First-principles data

## NbSSe (P-6m2), neutral selenium vacancy, 24-atom cell
vdW-DF-cx results
remark: doubtful
DOS within ~0.4 eV of EF: 0.564 states/eV per atom